According to r2SCAN meta-GGA, TiTa3Fe8 in R3m has a modulus of the Ti atomic spin moment with SO coupling of 0.84 μ_B, a modulus of the Fe atomic spin moment with SO coupling of 2.37 μ_B and a net spin magnetisation including spin-orbit coupling of 15.43 μB per formula unit.